## SrHfB4C4 [#83]
PET-OMAD-S (machine-learned potential) results
lowest optical phonon at the zone centre (negative if imaginary): 109.0 cm⁻¹